Computed values

Within r²SCAN+rVV10, the reaction Ge-O + HCl → Ge-Cl + H-O of one molecule with one Ge-O bond in GeO2 in the amorphous state (one 1.74 Å bond taken as typical, in a 127° Ge–O–Ge linkage with 4 O on the attacked Ge and 2 Ge on the leaving-group O, on reaching the transition state) (remark: a learned potential made the glass; other bonds change too; the attacked bond doesn't fully break; a higher saddle may lie on the way) is found to have a Bader charge of the attacked Ge of 2.42 e, a Bader charge of the leaving O of -1.26 e, a Bader charge of the molecule's Cl of -0.62 e and a Bader charge of the transferred H of 0.69 e.